First-principles data

β-Ga2O3 [C2/m], In on Ga's site next to Mg on Ga's site, charge +1, spin 1, on the Ga site with 6 O at a mean 2.00 Å and the Ga site with 6 O at a mean 2.00 Å, about C1 symmetry, nucleus: Ga with 6 O at 1.92 to 2.12 Å, 2.12 Å from the atom with the most spin / DFT-HSE06 / nuclear quadrupole coupling constant (NQCC) of gallium-69: 22.3 MHz / η_Q: 0.10 / N↑ − N↓ in the atom's Voronoi cell: -0.006 electrons / s-projected spin magnetization within the atom's PAW sphere: -0.002 electrons / N_p↑ − N_p↓ in the atom's PAW sphere: -0.005 electrons
wurtzite GaN [P63mc], Mg on Ga's site next to P on N's site, charge 0, spin 1/2, about C3v symmetry, nucleus: Ga with 4 N at 1.91 to 1.96 Å, 3.74 Å from the atom with the most spin, mean of 6 alike / r²SCAN on HSE06 geometries / nuclear quadrupole coupling constant (NQCC) of gallium-69: -10.8 MHz / N↑ − N↓ in the atom's Voronoi cell: -0.001 electrons